formula & case & functional & remark & ΔE per unit area [meV/Å^2] & variation of the out-of-plane electrostatic potential step Δφ (upper vacuum minus lower vacuum) [V] & change in the atom-averaged electrostatic potential difference V(PtS$_{2}$) − V(polar layer) [V] \\
\hline
heterobilayer with PtS$_{2}$ on top of polar CuBiP$_{2}$S$_{6}$ & commensurate √3×√3 on 1×1 cells, rotated by 30°, strain applied to the polar layer, as its dipole turns from pointing away from PtS$_{2}$ to pointing at it & rev-vdW-DF2 & not checked against measurements & -1.15 & 0.591 & 0.336 \\